{"compound": "zinc blende cadmium oxide", "method": "PBE", "density [g/cm³]": 6.253, "mean distance to the nearest neighbour [Å]": 2.229, "lattice constant a [Å]": 5.148, "mean distance from the Cd site to its 4 nearest neighbours [Å]": 2.229, "experiment": "CdO (rock-salt, Fm-3m): density 8.15 g/cm³"}
{"compound": "Mo", "space_group": "Fm-3m", "method": "PBE", "density [g/cm³]": 9.932, "mean distance to the nearest neighbour [Å]": 2.831, "lattice constant a [Å]": 4.004, "mean distance from the Mo site to its 12 nearest neighbours [Å]": 2.831, "experiment": "Mo (cubic, Im-3m): density 10.2 g/cm³"}
{"compound": "PbAl2SnO6", "space_group": "Fm-3m", "method": "PBEsol", "density [g/cm³]": 7.577, "mean distance to the nearest neighbour [Å]": 2.023, "lattice constant a [Å]": 7.472, "mean distance from the Al site to its 6 nearest neighbours [Å]": 1.868}
{"compound": "copper aluminum tungsten oxide (CuAlW2O8)", "space_group": "C2/c", "method": "PBEsol", "density [g/cm³]": 7.814, "mean distance to the nearest neighbour [Å]": 1.873, "lattice constant a [Å]": 9.073, "lattice constant b [Å]": 11.22, "lattice constant c [Å]": 4.894, "β of the conventional cell [°]": 90.31}